Computed values

monoclinic HfO2 (P21/c, monoclinic), interstitial H atom neighboring N replacing O, O site in a shell of 3 Hf, mean radius 2.08 Å, charge states +3 and +2 with net moments of 1 μB and 0 μB respectively, the +2 state being metastable / HSE06 hybrid DFT (remark: one charge is never the lowest (negative U); it has rearranged away from the named sites; the pair isn't bound at some charges; such barriers missed their lab check, and real ones can be far lower) / Marcus barrier for electron capture in charge state +3 0.84 eV
diamond cubic Si, substitutional Rh impurity, spin magnetic moments of 0 and 1 μB in charge states +1 and 0, respectively / HSE06 hybrid DFT (remark: such barriers missed their lab check, and real ones can be far lower) / Marcus barrier for electron capture in charge state +1 0.22 eV / hole capture barrier E_b (classical, CCD, initial charge state q = 0) 0.35 eV / nonradiative hole capture barrier in the Marcus approximation, charge state 0 before capture 0.23 eV
monoclinic ZrO2 (P21/c, monoclinic), Os replacing Zr, spin magnetic moments of 3 and 2 μB in charge states +1 and 0, respectively / r2SCAN meta-GGA (remark: such barriers missed their lab check, and real ones can be far lower) / Marcus barrier for electron capture in charge state +1 0.48 eV
wurtzite GaN (P63mc), Sc on Ga's site next to a vacancy of Ga, net spin 2 μB at charge +1 and 3 μB at charge 0 / HISS (remark: may be a broken-symmetry spin state; the spin is unsure; the pair isn't bound at some charges; other motions may carry the capture; such barriers missed their lab check, and real ones can be far lower) / Marcus barrier for electron capture in charge state +1 2.12 eV